First-principles data

crystal, case, method, remark, result
"polar ZrO₂ (Pca2_1, No. 29) with 12.5% overall cation-site La occupancy built up by successively filling adjacent cation layers parallel to the bc plane and 3.12% of the O positions left empty to compensate", "stress-free, Zr28La4O62 cell, uniform polarization reversal with oxygen crossing the cation planes, through Pbcm", PBEsol, the same calculation in r2SCAN+rVV10 missed its lab check; a more distorted form of the stress-free polar phase is lower; includes an atom's hop to another site; real films switch at far lower fields, "forward intrinsic coercive field (maximum-slope estimate from the switching path) 17.8 MV/cm; ideal coercive field from the steepest point of the switching energy profile, backward 13.7 MV/cm"
scission of surface-bound Mo(OH)Cl₄ into surface-bound MoCl₄ and OH on Mo(110), -, RPBE//rev-vdW-DF2, -, activation energy from the adsorbed reactant 0.30 eV